First-principles data

formula; symmetry; system; theory; remark; result
Ta3Co3GaSiAs; C222; -; DFT-HSE06; -; computed E_g (direct) 1.38 eV
Cd28Li3Se32V; P-43m, no. 215; -; r2SCAN+rVV10; -; bulk elastic modulus 47 GPa
EuZr3C2N2; R-3m; -; DFT-r2SCAN; the magnetic order is undecided; net magnetization 0.00 μB per atom
Ag2Ca5Sb; I4/mcm, no. 140; (001) surface; r2SCAN+rVV10; -; work function φ 3.52 eV